1. 2H-WSe2 in P63/mmc, Pd on W's site: r2SCAN+rVV10 net atomic charge of Pd from Bader analysis, defect charge state -1 0.12 e
2. cubic gallium monoarsenide, Pd at an interstitial site: r²SCAN net atomic charge of Pd from Bader analysis, defect charge state 0 -0.33 e